InSnSb in P3m1, trigonal by HISS+SOC -> electronic DOS in a window of about ±0.2 eV centered on the Fermi energy 0.327 states/eV per atom, average band velocity magnitude at EF 9.599 10⁵ m/s
Ti2Nb3N5 in C2/m, monoclinic, (001) slab, 9.7 Å thick layer by DFT-r2SCAN -> electronic DOS in a window of about ±0.2 eV centered on the Fermi energy 0.366 states/eV per atom
LaAgZn2 in Pnma, orthorhombic, (001) slab, 15.3 Å thick layer by BLYP -> electronic DOS in a window of about ±0.2 eV centered on the Fermi energy 0.761 states/eV per atom
Pt2NiCu3 in C2/m, (100) surface, 11.7 Å film by DFT-HSE06 -> electronic DOS in a window of about ±0.2 eV centered on the Fermi energy 0.380 states/eV per atom
Co4Pd in R-3m, rhombohedral, (11-20) slab, 7.6 Å thick layer by HSEsol (remark: doubtful: the cells may be in different spin or electronic states, so their differences needn't come from the stated change) -> electronic DOS in a window of about ±0.2 eV centered on the Fermi energy 0.224 states/eV per atom, spin polarisation of the electronic states near the Fermi level 6.84 %, largest atomic spin magnetic moment 2.256 μB
AgAl8 in I4/mmm by DFT-r2SCAN -> electronic DOS in a window of about ±0.2 eV centered on the Fermi energy 0.307 states/eV per atom
Ir5Pt in Cmmm, (100) surface, 3.8 Å film by DFT-r2SCAN -> electronic DOS in a window of about ±0.2 eV centered on the Fermi energy 1.725 states/eV per atom
W2CoPt in I4/mmm, (100) surface, 7.5 Å film by HSE03+SOC -> electronic DOS in a window of about ±0.2 eV centered on the Fermi energy 0.521 states/eV per atom